Computed values

When CaMg2Ag2 (I4/mmm, #139) is calculated with r2SCAN, the Mg quadrupolar coupling magnitude is 0.201 MHz, the position of the highest-frequency peak in the magnesium NQR spectrum is 0.060 MHz, the electric field gradient (EFG) V_zz at silver nuclei is -5.87 ×10²¹ V/m² and the asymmetry parameter of the electric field gradient at Ag is 0.00. When Ba2SrPt (Cmmm, #65) is calculated with r2SCAN+rVV10, the Sr quadrupolar coupling magnitude is 55.2 MHz and the position of the highest-frequency peak in the strontium NQR spectrum is 9.20 MHz. When theta-copper dialuminide is calculated with r2SCAN, the Al quadrupolar coupling magnitude is 2.98 MHz and the position of the highest-frequency peak in the aluminum NQR spectrum is 0.887 MHz. We ran r2SCAN on CoGa2S4 (cobalt thiogallate) (I-42m, #121) and found that its Ga quadrupolar coupling magnitude is 1.58 MHz, its position of the highest-frequency peak in the gallium NQR spectrum is 0.790 MHz, its electric field gradient (EFG) V_zz at sulfur nuclei is -10.1 ×10²¹ V/m², its asymmetry parameter of the electric field gradient at S is 0.56, its S quadrupolar coupling magnitude is 17.0 MHz and its position of the highest-frequency peak in the sulfur NQR spectrum is 8.94 MHz.